First-principles data

We ran r2SCAN on Sc2SiO5 (space group P-1) and found that its elastic shear modulus is 79 GPa and its Young's modulus of elasticity is 200 GPa.
When HgZnBe2Se4 (space group I-42m) is calculated with HSE06, the computed E_g is 2.4 eV.